Calculated properties

When a (103)-oriented surface of tetragonal ThPt₂Ge₂ (thorium platinum germanide) [#139] is calculated with r²SCAN+rVV10, the surface formation energy is 1.11 J m⁻².
We ran r2SCAN on orthorhombic sodium orthosilicate [#63] and found that its E_f is -2.20 eV/atom. When Na4SiO4 (P-1) is measured, the formation enthalpy is -503.5 kcal/mol, or -2.426 eV/atom (298 K).